Simulation summary

Task: estimate the DFT-PBEsol result for Si diffusion along the Σ7 (21-30)[0001] symmetric tilt grain boundary in hcp Ru (remark: the same calculation in r2SCAN missed its lab check).
Answer: E(substitutional Si) − E(most stable Si state there) 0.00 eV, relative stability of the Si_Ru–V_Ru pair (energy above the most stable Si state there) 0.82 eV and ΔE_int for Si (interstitial or interstitialcy, relative to the most stable Si state there) 1.02 eV

Task: estimate the RPBE result for Si migration along the Σ5 (210)[001] symmetric tilt grain boundary in fcc Rh (remark: the same calculation in r2SCAN missed its lab check).
Answer: E(substitutional Si) − E(most stable Si state there) 0.01 eV, relative stability of the Si_Rh–V_Rh pair (energy above the most stable Si state there) 1.02 eV and ΔE_int for Si (interstitial or interstitialcy, relative to the most stable Si state there) 0.00 eV

Task: estimate the RPBE result for Si diffusion along the coincidence interface of Mo(110) with Si-terminated 3C-SiC(111) (domain-matched at 6:5 surface unit cells, 19.5° twist, SiC carrying strains of 2.3% and 0.2%) (remark: the same calculation in r2SCAN missed its lab check; an idealized interface).
Answer: E(substitutional Si) − E(most stable Si state there) 0.00 eV

Q: What does DFT-r2SCAN give for diffusion of silicon along the Σ3 (112)[1-10] symmetrical tilt grain boundary in face-centered cubic aluminum (remark: this method missed its lab check)?
A: The E(substitutional Si) − E(most stable Si state there) is 0.00 eV, the relative stability of the Si_Al–V_Al pair (energy above the most stable Si state there) is 0.47 eV and the ΔE_int for Si (interstitial or interstitialcy, relative to the most stable Si state there) is 0.38 eV.